Calculated properties

When the (1 0 0) cubic NbVMn4 surface [F-43m, no. 216] is calculated with DFT (r2SCAN), the γ_surf is 2.46 J m-2.
When the (2 1 0) orthorhombic FeCoB surface [Fmmm, no. 69] is calculated with DFT (PBEsol), the γ_surf is 3.28 J m-2.
We ran DFT (PBEsol) on the (01-12) rhombohedral Re3Si surface [R-3c, no. 167] and found that its γ_surf is 2.63 J m-2.
When the (1 1 0) tetragonal K5AgO2S surface [P4/mmm, no. 123] is calculated with r2SCAN+rVV10, the γ_surf is 0.46 J m-2.
We ran DFT (r2SCAN) on the (10-12) trigonal V11MnGa6N6 surface [P31m, no. 157] and found that its γ_surf is 2.09 J m-2.
We ran DFT (r2SCAN) on the (11-20) surface of MnIrB [P-62m] and found that its γ_surf is 2.12 J m-2.
We ran DFT (r2SCAN) on the (1 0 0) tetragonal RbLu(NO3)4 surface [P-421c, no. 114] and found that its γ_surf is 0.11 J m-2.
We ran DFT (r2SCAN) on the (210) surface of Co2FeGa [Fm-3m] and found that its γ_surf is 2.45 J m-2.
We ran DFT (r2SCAN) on the (1 0 2) tetragonal Li2VN2 surface [P42/nmc, no. 137] and found that its γ_surf is 0.71 J m-2.
We ran DFT (r2SCAN) on the (120) surface of GeSeS2 [P212121] and found that its γ_surf is 0.35 J m-2.
When the (1 1 0) triclinic LuMg(NO3)5 surface [P1, no. 1] is calculated with DFT (r2SCAN), the γ_surf is 0.22 J m-2.
We ran DFT (r2SCAN) on the (01-12) rhombohedral Zr3O surface [R-3c, no. 167] and found that its γ_surf is 1.98 J m-2.